First-principles data

SrWO3 in Pm-3m
functional: DFT-PBEsol
volume: 12.5 Å³ per atom